formula & symmetry & functional & remark & average volume per atom [Å3/atom] \\
\hline
RuCo & R3̄m, #166 & PBEsol & not the ground state & 11.9 \\